crystal  case  method  remark  thermodynamic transition level ε(+5/+3) relative to the valence band maximum of amorphous InGaZnO4 [eV]
substitutional carbon (C_O) with additional fluorine near the a-SiO2/a-InGaZnO4 heterointerface  5.4 Å from interface 1 on the amorphous InGaZnO4 side  HISS  one site in one model; the glass itself may hold the carrier; includes a wider rearrangement of the stack; an unsure charge correction; the same calculation in HSE06 missed its lab check  3.35